First-principles data

Task: estimate the r2SCAN ΔSCF on r2SCAN+rVV10 geometries result for a surface Ti atom (bonded to 5 O, and to N of the adsorbate; 1.6 Å below the adsorbate-free surface's top heavy atom) beside intact adsorbed BuNH2 on hydroxylated anatase TiO2(001), with 4.7 terminal OH per nm² (coverage 0.78 per nm²) (remark: the real surface's full reconstruction is left out; its calibration, in a metal, may not carry over; at best metastable, as a reacted form is lower; less sure for a transition metal in a compound).
Answer: core-level Ti 2p3/2 binding energy (from the vacuum level of the adsorbate-free surface, calibrated to one measured line) 463.35 eV

Q: What does PBEsol ΔSCF on r2SCAN+rVV10 geometries give for a surface Ti atom (bonded to 3 N, and to F of the adsorbate; 0.7 Å above the adsorbate-free surface's top heavy atom) beside adsorbed atomic F on TiN(111), with a full layer of NH in the places of the next N (coverage 1.08 per nm²) (remark: its lab check passed, but had no case like this; an idealized termination; its calibration, in a metal, may not carry over; a bond of the surface opens)?
A: The core-level Ti 2p3/2 binding energy (from the Fermi level, calibrated to one measured line) is 455.69 eV.